Computed values

crystal, symmetry, system, method, remark, isotropic ⁶³Cu hyperfine coupling a [MHz]
B4 zinc oxide, -, "F_O-Cu_Zn, charge +1, spin 1/2, about Cs symmetry, nucleus: Cu with 3 O at 1.87 to 1.90 Å, part of the defect and with the most spin", HSE, "transition-metal guests' couplings missed their lab check; much of the isotropic part may be the PAW potential's error; the orbital term is left out, and may be large", -243
cubic diamond (carbon), -, "point defect Cu_C, charge -1, spin 1, about C2v symmetry, nucleus: Cu with 8 C at 1.76 to 2.49 Å, part of the defect and with the most spin", PBEsol on HSE06 geometries, "transition-metal guests' couplings missed their lab check; much of the isotropic part may be the PAW potential's error; the orbital term is left out, and may be large", -20.8
alpha-quartz silica, -, "Cuᵢ-B_Si, charge +1, spin 1/2, about C1 symmetry, nucleus: Cu with 3 O at 1.84 to 2.00 Å and 1 B at 2.53 Å, part of the defect and with the most spin", r²SCAN on HSE06 geometries, "transition-metal guests' couplings missed their lab check; much of the isotropic part may be the PAW potential's error; the orbital term is left out, and may be large", 39.5
tetragonal STO, No. 140, "point defect Cu_Ti, charge -1, spin 1, about C1 symmetry, nucleus: Cu with 6 O at 1.97 to 2.00 Å, part of the defect and with the most spin", PBEsol on HSE06 geometries, "transition-metal guests' couplings missed their lab check; much of the isotropic part may be the PAW potential's error; some of the distortion may be the host's own; the orbital term is left out, and may be large", -173
rutile TiO2, P42/mnm, "Cu on Ti's site, charge 0, spin 3/2, about C1 symmetry, nucleus: Cu with 6 O at 1.96 to 1.99 Å, part of the defect and with the most spin", DD-PBE0 on HSE06 geometries, "transition-metal guests' couplings missed their lab check; a lower, rearranged state exists; much of the isotropic part may be the PAW potential's error; the orbital term is left out, and may be large", -173
α-aluminum oxide, No. 167, "point defect Cuᵢ, charge +3, spin 1, about S6 symmetry, nucleus: Cu with 6 O at 1.92 Å, part of the defect and with the most spin", PBEsol on HSE06 geometries, "transition-metal guests' couplings missed their lab check; much of the isotropic part may be the PAW potential's error; the orbital term is left out, and may be large", -174
ordered Hf₀.₅Zr₀.₅O₂, No. 7, "point defect Cu_Hf, polar orthorhombic phase, Hf and Zr in alternate (001) planes, charge +1, spin 2, about C1 symmetry, nucleus: Cu with 6 O at 1.94 to 2.22 Å, part of the defect and with the most spin", DD-PBE0 on HSE06 geometries, "transition-metal guests' couplings missed their lab check; this charge is never the stable one; a lower, rearranged state exists; much of the isotropic part may be the PAW potential's error; the orbital term is left out, and may be large", -160
rutile germania, No. 136, "point defect Cu_Ge, charge -1, spin 1, about D2h symmetry, nucleus: Cu with 6 O at 1.94 to 1.96 Å, part of the defect and with the most spin", DD-PBE0 on HSE06 geometries, "transition-metal guests' couplings missed their lab check; much of the isotropic part may be the PAW potential's error; the orbital term is left out, and may be large", -274
silicon-I, -, "point defect Cu_Si, charge 0, spin 1/2, about Cs symmetry, nucleus: Cu with 4 Si at 2.28 to 2.37 Å, part of the defect, 2.37 Å from the atom with the most spin", r²SCAN on HSE06 geometries, "transition-metal guests' couplings missed their lab check; not the lowest state that a search found; not HSE06's ground state; may be spin-contaminated; sensitive to the k-mesh; much of the isotropic part may be the PAW potential's error; rough, as it's sensitive to the k-mesh; the orbital term is left out, and may be large", -59.6
wurtzite GaN, P63mc, "Cu on Ga's site, charge +1, spin 3/2, about C3v symmetry, nucleus: Cu with 4 N at 1.96 Å, part of the defect and with the most spin", HSE, "transition-metal guests' couplings missed their lab check; much of the isotropic part may be the PAW potential's error; the orbital term is left out, and may be large", -265
4H-silicon carbide, -, "point defect Cu_Si, 4H polytype, charge -1, spin 1, on the hexagonal site of Si, about C3v symmetry, nucleus: Cu with 4 C at 2.00 to 2.03 Å, part of the defect and with the most spin", PBEsol on HSE06 geometries, "transition-metal guests' couplings missed their lab check; not fully relaxed; much of the isotropic part may be the PAW potential's error; the orbital term is left out, and may be large", -66.7
beta-gallium(III) oxide, -, "point defect Cu_Ga, charge +1, spin 3/2, on the Ga site with 6 O at a mean 2.00 Å, about Cs symmetry, nucleus: Cu with 6 O at 1.94 to 2.03 Å, part of the defect and with the most spin", DD-PBE0 on HSE06 geometries, "transition-metal guests' couplings missed their lab check; much of the isotropic part may be the PAW potential's error; the orbital term is left out, and may be large", -212
sinoite (disilicon dinitride oxide), -, "point defect Cu_Si, charge +1, spin 2, about C1 symmetry, nucleus: Cu with 1 O at 1.78 Å and 3 N at 1.85 to 1.97 Å, part of the defect and with the most spin", HSE, "transition-metal guests' couplings missed their lab check; much of the isotropic part may be the PAW potential's error; the orbital term is left out, and may be large", -130
bixbyite In2O3, Ia-3, "Cu on In's site, charge 0, spin 1, on the In site with 6 O at a mean 2.18 Å, about S6 symmetry, nucleus: Cu with 6 O at 2.05 to 2.06 Å, part of the defect and with the most spin", PBEsol on HSE06 geometries, "transition-metal guests' couplings missed their lab check; much of the isotropic part may be the PAW potential's error; the orbital term is left out, and may be large", -184
monoclinic HfO2, P21/c, "Cu on Hf's site, charge -2, spin 1/2, about C1 symmetry, nucleus: Cu with 4 O at 1.91 to 2.11 Å, part of the defect and with the most spin", r²SCAN on HSE06 geometries, "transition-metal guests' couplings missed their lab check; much of the isotropic part may be the PAW potential's error; the orbital term is left out, and may be large", -301
zinc-blende Si₀.₅Ge₀.₅, -, "point defect Cu_Si, an ordered alloy, charge -2, spin 1/2, about Cs symmetry, nucleus: Cu with 4 Ge at 2.32 to 2.36 Å, part of the defect, 2.36 Å from the atom with the most spin", DD-PBE0 on HSE06 geometries, "transition-metal guests' couplings missed their lab check; much of the isotropic part may be the PAW potential's error; the orbital term is left out, and may be large", -29.1